Calculated properties

finite-field PBEsol gives those unreacted N-H bonds that were held in place (4 per cell) around the step O-H* + MoO2Cl2 → O-MoO2Cl* + HCl on AlN(10-10) with 1 ML OH atop surface Al and 1 ML H atop surface N (one per site) (0.9 nm² cell) (remark: not checked against measurements; each bond is taken as a local mode) a summed infrared intensity of their stretches (before the step, field normal to the surface) of 82 km/mol.